{"compound": "bare Mo(110) surface", "system": "MoCl5 adsorbed on a full inhibitor layer of HCOOH (bound by HCOOH → CHO2* + ½ H2; 7.2 per nm²), less one molecule per cell,, 1.54 nm² supercell", "method": "r²SCAN+rVV10", "remark": "not checked against measurements", "adsorption energy for molecular (undissociated) adsorption, negative if favourable [eV]": -2.79}
{"compound": "OH-terminated amorphous Al2O3 (7.2 OH nm⁻²)", "system": "H2O adsorbed on a full inhibitor layer of (dimethylamino)trimethylsilane (bound by SiMe3(NMe2) + H* → SiC3H9* + C2H7N; 2.7 per nm²), 1.11 nm² supercell", "method": "r²SCAN+rVV10", "remark": "this method missed its lab check on layers' densities and losses; one patch of a glass that a learned potential made; the slab has a lower form", "adsorption energy for molecular (undissociated) adsorption, negative if favourable [eV]": -0.91}
{"compound": "bare TiN(100) surface", "system": "MoOF4 adsorbed on a full inhibitor layer of acetic acid (bound by AcOH → C2H3O2* + ½ H2; 5.6 per nm²), less one molecule per cell,, 1.78 nm² supercell", "method": "optB88-vdW//r²SCAN+rVV10", "remark": "not checked against measurements", "adsorption energy for molecular (undissociated) adsorption, negative if favourable [eV]": -3.13}
{"compound": "amorphous Si3N4 with 4.3 NH2 and 4.3 NH per nm²", "system": "Mo(CO)6 adsorbed on a full inhibitor layer of hexafluoroacetylacetone (enol) (bound by Hhfac + NH2* → C5HO2F6* + NH3; 1.7 per nm²), less one molecule per cell,, 1.16 nm² cell", "method": "ωB97M-V//r²SCAN+rVV10", "remark": "not checked against measurements; one patch of a glass that a learned potential made; the slab has a lower form", "adsorption energy for molecular (undissociated) adsorption, negative if favourable [eV]": -0.79}
{"compound": "bare Cu(111) surface", "system": "acetone adsorbed, 0.88 nm² supercell", "method": "optB88-vdW//r²SCAN+rVV10", "remark": "not checked against measurements", "adsorption energy for molecular (undissociated) adsorption, negative if favourable [eV]": -0.50}
{"compound": "methylated a-SiO2 (SiOCH model) with 2.8 Si-CH3 and 1.4 OH per nm²", "system": "H2 adsorbed on a full inhibitor layer of CF3COOH (bound by CF3COOH + OH* → C2O2F3* + H2O; 0.7 per nm²), 1.45 nm² supercell", "method": "optB88-vdW//r²SCAN+rVV10", "remark": "r2SCAN+rVV10 missed its lab check on layers' densities and losses; one patch of a glass that a learned potential made; the slab may have a lower form", "adsorption energy for molecular (undissociated) adsorption, negative if favourable [eV]": -0.14}
{"compound": "bare W(110) surface", "system": "bis(cyclopentadienyl)dimethylhafnium adsorbed on a full inhibitor layer of butanal (bound by butanal → C4H7O* + ½ H2; 4.0 per nm²), less one molecule per cell,, 1.48 nm² supercell", "method": "rev-vdW-DF2//r²SCAN+rVV10", "remark": "not checked against measurements", "adsorption energy for molecular (undissociated) adsorption, negative if favourable [eV]": -0.76}
{"compound": "amorphous HfO2 surface with 6.7 OH groups per nm² after chemisorption of Mo(CO)6 as Mo(CO)5* with elimination of CO", "system": "H2 adsorbed, 1.19 nm² supercell", "method": "r²SCAN+rVV10", "remark": "not checked against measurements; one patch of a glass that a learned potential made", "adsorption energy for molecular (undissociated) adsorption, negative if favourable [eV]": -0.11}
{"compound": "bare Ru(0001)", "system": "tetrakis(dimethylamido)hafnium adsorbed on a full inhibitor layer of acetylacetone (enol) (bound by Hacac → C5H7O2* + ½ H2; 2.5 per nm²), less one molecule per cell,, 1.57 nm² cell", "method": "rev-vdW-DF2//r²SCAN+rVV10", "remark": "not checked against measurements", "adsorption energy for molecular (undissociated) adsorption, negative if favourable [eV]": -0.82}